When the (100) surface of Ni2CuSn in Ama2 (6.4 Å film) is calculated with PBE, the surface formation energy is 1.5 J/m².
When the (001) FeB-type MnB surface (6.2 Å slab) is calculated with PBE, the surface formation energy is 3.3 J/m².
When the (001) surface of Al in Fm-3m (4.0 Å film) is calculated with SCAN, the surface formation energy is 1.1 J/m². In experiments on Al (Fm-3m), the mean surface energy is 0.98 J/m² (solid-vapor surface).
We ran PBEsol on the (001) surface of BaH2 in Pnma (3.9 Å film) and found that its surface formation energy is 0.5 J/m².
We ran PBEsol+U on a (11-20)-oriented surface of copper indium aluminum oxide (Cu2InAlO4) in P-3m1, No. 164 (7.7 Å slab) (remark: doubtful: it includes the strain energy of another functional's geometry) and found that its surface formation energy is 1.0 J/m².
We ran PW91 on a (100)-oriented surface of niobium tungsten chromium nitride (NbWCr2N2) in P4/nmm, No. 129 (9.0 Å slab) (remark: doubtful: it includes the strain energy of another functional's geometry) and found that its surface formation energy is 3.0 J/m².
We ran SevenNet-0 (machine-learned potential) on the (110) β-SbO2 surface in C2/c, No. 15 (7.9 Å slab) and found that its surface formation energy is 0.8 J/m².
We ran PBE on the (0001) surface of Lu2S3 in R-3c (9.0 Å film) (remark: doubtful: it includes the strain energy of another functional's geometry) and found that its surface formation energy is 0.2 J/m².
We ran MEAM (force field) on the (001) surface of CoPd in C2/m (13.1 Å film) and found that its surface formation energy is 2.0 J/m².
When a (010)-oriented surface of yttrium niobium silicide (YNbSi4) in Amm2, No. 38 (7.3 Å slab) is calculated with RPBE (remark: doubtful: it includes the strain energy of another functional's geometry), the surface formation energy is 1.3 J/m².
When a (001)-oriented surface of molybdenum iron phosphide (MoFeP) in Pnma, No. 62 (13.3 Å slab) is calculated with PBEsol (remark: doubtful), the surface formation energy is 3.1 J/m².
When the (001) B1 NaCl surface (11.2 Å slab) is calculated with PBE (remark: doubtful: it includes the strain energy of another functional's geometry), the surface formation energy is 0.1 J/m². Experiment gives it a surface energy of 0.3 J/m² ((001) face, extrapolated to 0 K, cleavage or contact angle).